*MoO₂(NH₃)Br → *MoO₂Br + *NH₃ on β-Mo₂N(001) (Mo/N-terminated) by harmonic transition-state theory on RPBE//rev-vdW-DF2 -> log10 of the forward rate constant in s⁻¹ (200 °C) 5.7, log10 of the forward rate constant in s⁻¹ (300 °C) 6.9, log10 of the forward rate constant in s⁻¹ (400 °C) 7.8
(332)[1-10] symmetric tilt grain boundary in θ-CuAl2 by r2SCAN + Landauer transport (remark: this method missed its lab check on pure metals' clean boundaries; may include another fault beside the boundary; may not be converged) -> specific resistance 0.464 fΩ m², mean electron reflection probability 30.7 %, Landauer conductance per area 0.6618 ×10¹⁵ S/m²
subsurface interstitial N under the stepped Mo(321) surface, 1.8 N atoms/nm², most stable site up to 2.15 Å deep by rev-vdW-DF2 -> height of N above the clean surface's top atoms -2.58 Å, distance from N to the nearest Mo 1.96 Å, Bader charge of N -1.42 e
InGaZnO₄ (amorphous, low density, 5.53 g/cm³), In atom (neighbours O at 2.06, 2.08, 2.08 and 2.09 Å; nearest metal In at 3.16 Å; 2.26 Å from the defect) at an O vacancy (charge +2; the missing O was bonded to 1 In, 1 Ga and 1 Zn; nearest metals Ga at 2.0 Å, Zn at 2.1 Å, In at 2.3 Å, Ga at 2.6 Å and Ga at 3.3 Å) by r²SCAN (remark: such values missed their lab check, which had only other elements; a learned potential made the glass; includes a lasting rearrangement of the glass) -> quadrupole coupling C_Q of ¹¹⁵In 305 MHz, field-gradient asymmetry η 0.30
CH₂C(O)CHNC on Cu(111) by rev-vdW-DF2 -> net Bader charge on the adsorbate -1.05 e, work function change on adsorption (one adsorbate per 0.9 nm²) -0.44 eV, highest harmonic wavenumber of the adsorbate 3124 cm-1
TiAlN2 in I41/amd, interstitial Mn, an ordered alloy by PBEsol on r2SCAN geometries (remark: not checked against measurements) -> solution energy (against bulk Mn) 7.34 eV
diamond cubic Si in Fd3̄m, gold–tellurium complex (Au_Si–Te_Si), spin magnetic moments of 2 and 1 μB in charge states +1 and 0, respectively by r²SCAN (remark: the spin is unsure; such values missed their lab check) -> emission width at 0 K (hole capture at charge 0) 0.10 eV
gas-phase reaction Si(iBu)(NMe2)3 → SiH(NMe2)3 + Me2C=CH2 by ωB97M(2)//PBE0-D3(BJ) (remark: not checked against measurements) -> activation enthalpy at 298 K (one step) 314.3 kJ/mol